Simulation summary

DFT-PBEsol predicts that W randomly substituted for Ir in Ir in Fm-3m, no. 225 (N_defects/N_sites = 12.0/100) has a closest W···W contact of 2.69 angstrom, a minimum interatomic distance r_min for W-Ir pairs of 2.62 angstrom and a closest Ir···Ir contact of 2.65 angstrom.